DFT results

We ran DFT-LDA on the TiNb2Si2(101) surface (P4/mbm) (9.2 Å thick film) and found that its WF is 4.1 eV. We ran DFT (PBEsol) on the Zr3Rh2NiGa3(10-10) surface (P-62m) (6.2 Å thick film) and found that its WF is 3.9 eV. We ran r2SCAN meta-GGA on the PdNi3B2(110) surface (Fmm2) (3.7 Å thick film) and found that its WF is 4.7 eV. We ran DFT-LDA on the IrRh2Zn(100) surface (I4/mmm) (7.6 Å thick film) and found that its WF is 5.4 eV. We ran vdW-DF-cx on the CoNi5(001) surface (P2/m) (12.0 Å thick film) and found that its WF is 5.0 eV. We ran r2SCAN+SOC on the Ba2PtCu(11-20) surface (R3m) (8.9 Å thick film) and found that its WF is 2.5 eV. When the Sc2ZrN2(11-20) surface (R-3m) (9.6 Å thick film) is calculated with r2SCAN meta-GGA, the WF is 3.0 eV. When a two-dimensional crystal of NaOsOCl4 (C2/m) (layer count 2) is calculated with rev-vdW-DF2, the WF is 7.0 eV. When the Y3PdZn2(110) surface (P4/mmm) (7.5 Å thick film) is calculated with HSE06 hybrid DFT, the WF is 3.4 eV. When the MgCu2In(110) surface (Fm-3m) (6.6 Å thick film) is calculated with DFT (PBEsol), the WF is 4.4 eV. When a film, in (110) orientation, of CaScAu4 (roughly 10 Å in thickness, outermost Au sites occupied by Ag) is calculated with TM, the WF is 3.6 eV. When the Ca7Pd2Au2(010) surface (Imm2) (22.9 Å thick film) is calculated with GAM, the WF is 3.1 eV.